DFT results

sX-LDA run on AgAu in Pm-3m, cubic, 1/1 superlattice finished: near-Fermi-level density of states (DOS, window half-width ≈ 0.4 eV) = 0.224 states/eV per atom
vdW-DF2 run on V2B3 in Cmcm, orthorhombic finished: near-Fermi-level density of states (DOS, window half-width ≈ 0.4 eV) = 0.405 states/eV per atom
vdW-DF-cx run on BaAuSn in Pnma, orthorhombic finished: near-Fermi-level density of states (DOS, window half-width ≈ 0.4 eV) = 0.593 states/eV per atom
r2SCAN+rVV10 run on TiTaRe4 in F-43m, cubic finished: near-Fermi-level density of states (DOS, window half-width ≈ 0.4 eV) = 1.062 states/eV per atom
DFT (PBEsol) run on BaAgS2 in Cmcm finished: near-Fermi-level density of states (DOS, window half-width ≈ 0.4 eV) = 0.368 states/eV per atom
DFT (PBEsol) run on In2Al2PNSb2 in Pmm2, 1 + 1 superlattice finished: near-Fermi-level density of states (DOS, window half-width ≈ 0.4 eV) = 0.208 states/eV per atom
DFT (PBEsol) run on MoCoNi2 in P4/mmm, tetragonal finished: near-Fermi-level density of states (DOS, window half-width ≈ 0.4 eV) = 1.295 states/eV per atom
WC run on BaLa2Fe in R3m, rhombohedral finished: near-Fermi-level density of states (DOS, window half-width ≈ 0.4 eV) = 1.294 states/eV per atom